V2SrO5 [P21/m, No. 11], Y(Sr) center, 1 in 4
functional: r2SCAN
lattice constant a: 4.993 Å
lattice constant b: 3.662 Å
lattice constant c: 11.29 Å
mean distance from the doped site to its 8 nearest neighbours: 2.401 Å
change in volume per atom: -2.934 %